Calculated properties

Task: estimate the r²SCAN result for Hf$_{5}$SnSb$_{3}$ (space group P6$_{3}$/mcm, hexagonal).
Answer: total magnetic moment per atom 0.0 Bohr magnetons per atom

Task: estimate the r²SCAN result for Rb$_{4}$InHf$_{3}$SbO$_{12}$ (space group P3m1, trigonal).
Answer: total magnetic moment per atom 0.0 Bohr magnetons per atom

Q: What does r²SCAN give for ordered Hf$_{0.4}$Zr$_{0.6}$Ge (space group Cmcm, orthorhombic)?
A: The total magnetic moment per atom is 0.0 Bohr magnetons per atom.

Task: estimate the r²SCAN result for MnTaTe (space group F$\bar{4}$3m, cubic).
Answer: total magnetic moment per atom 0.0 Bohr magnetons per atom

Q: What does r²SCAN give for ZrInB (space group P$\bar{3}$m1, trigonal)?
A: The total magnetic moment per atom is 0.0 Bohr magnetons per atom.

Q: What does r²SCAN give for Zr$_{2}$SiAsSe$_{2}$ (space group Pmmm, orthorhombic)?
A: The total magnetic moment per atom is 0.0 Bohr magnetons per atom.

Task: estimate the r²SCAN result for Hf2TiCo2Hg2 (space group I4/mmm).
Answer: total magnetic moment per atom 0.3 Bohr magnetons per atom

Q: What does r2SCAN+rVV10 give for YRhO3 (space group Pnma)?
A: The total magnetic moment per atom is 0.0 Bohr magnetons per atom.